Formula	Space group	Method	Energy above hull [meV/atom]	Cohesive energy [eV/atom]	Density [g/cm³]
triclinic C11H10O4	P-1	r2SCAN+rVV10	249	5.07	1.51